Simulation summary

Compound	Symmetry	System	Theory	Remark	Calculated electronic band gap [eV]	expt.
hexagonal tungsten disilicide	P6<sub>2</sub>22	[11-20] axis strained uniaxially by +1.6%	r2SCAN	doubtful: the gap is so narrow that the bands may be crossed or inverted	0.09	WSi2 (hexagonal, P6222): band gap = 0.4 eV (film, from temperature dependence of resistivity, resistivity versus temperature)